## HfNi₂As₂(11-20) in P-3m1, no. 164, 7.9 Å thick film
r²SCAN+rVV10 results
specific surface energy: 1.58 J/m^2